First-principles data

Q: What does r²SCAN give for β-molybdenum(VI) oxide?
A: The formation energy is -2.07 eV atom⁻¹.
Experimentally, MoO3 (orthorhombic, Pnma) has a formation enthalpy of -745 kJ/mol, or -1.93 eV/atom (298 K).

Q: What does r2SCAN+rVV10 give for LiHgI3 in Cmc21?
A: The E_exfol is 12.4 meV/Å², the per-atom exfoliation energy is 39 meV per atom, the ionization potential of the 2D sheet is 6.65 eV and the electron affinity of an isolated layer is 4.41 eV.

Task: estimate the r²SCAN result for the (112) surface of Mn₂Au₅ in C2/m, monoclinic (top layer Mn₂Au₅, then Mn₂Au₅).
Answer: m_loc of the uppermost Mn sites 4.41 μ_B

Q: What does r2SCAN+U give for Y₅Mo₂O₁₂ in C2, monoclinic?
A: The formation energy is -3.35 eV atom⁻¹.

Q: What does r²SCAN give for the (10-10) surface of hcp Dy in P63/mmc (ending in Dy over Dy)?
A: The work function is 3.32 eV.
In experiments on Dy (P63/mmc), the work function is 3.2 eV.

Q: What does r²SCAN give for the (010) surface of Y₂CoB₁₀ in Pbam, orthorhombic (top layer B, then B and B)?
A: The work function is 5.21 eV.

Q: What does r²SCAN give for a substitutionally disordered alloy of ZnAl₁.₅Ga₀.₅O₄ in Fd3̄m, cubic?
A: The mixing enthalpy is 4.5 meV per atom, the interaction parameter Ω is 0.084 eV per shared site, the density is 5.04 g/cm3 and the volume in excess of the Vegard's law prediction is 0.0 %.

Task: estimate the HSE06 result for Sn vacancy in Cd2SnGeP4 in I-4 (remark: further charges may be stable).
Answer: E(2+/0) - E_VBM 0.46 eV and E_CBM - E(2+/0) 0.94 eV

Task: estimate the r²SCAN result for a Ga-vacancy complex in silicon (remark: at or just beyond a band edge in HSE06).
Answer: E(-/2-) - E_VBM 1.00 eV

Q: What does r²SCAN give for the (010) surface of copper(II) selenide in Cmcm, orthorhombic (top layer Cu, then half a plane of Se, 2 Cu and 2 Se)?
A: The work function is 4.98 eV.

Q: What does r2SCAN+rVV10 with HSE06 band edges give for interstitial Se in Cd4TeSe3 in Pmm2 (remark: further charges may be stable)?
A: The ZPL energy for electron capture by the +2 charge state is 0.95 eV, the d_FC (electron capture, initial charge state +2) is 0.63 eV, the mean phonon energy ħω for electron capture at q = +2 is 12 meV, the S (Huang–Rhys, lower bound) for e⁻ capture at q = +2 is 52.2 and the classical barrier for electron capture by multiphonon emission at a center of charge +2 is 0.04 eV.

Task: estimate the HSE06 result for F vacancy in Ag2ZnAlF7 in Imma (site 4e at 0 0.25 0.86).
Answer: E(+/-) - E_VBM 2.91 eV and E_CBM - E(+/-) 0.97 eV

Q: What does r²SCAN give for the (0001) surface of Co3InSnS2 in R-3m (ending in In over S, from the bulk band edges)?
A: The electron affinity is 4.68 eV.

Q: What does r2SCAN with HSE06 band edges give for Ga-site Si in GaAl₂N₃ in Cc, monoclinic (optimal growth conditions for forming the defect)?
A: The formation energy (E_F = E_g/2) is -0.35 eV.

Q: What does r2SCAN with HSE06 band edges give for B vacancy in NdB3O6 in C2/c (site 4e at 0 0.78 0.25)?
A: The unpaired electron number in the q = +3 state is 0.00, the unpaired electron number in the q = +2 state is 1, the unpaired electron number in the q = +1 state is 0.00, the unpaired electron number in the q = -2 state is 1 and the unpaired electron number in the q = -3 state is 0.00.

Q: What does r2SCAN+rVV10 give for the (011) surface of CuP₁₀ in P1̄, triclinic (top layer P, then 3 P, from the bulk band edges)?
A: The electron affinity is 4.09 eV.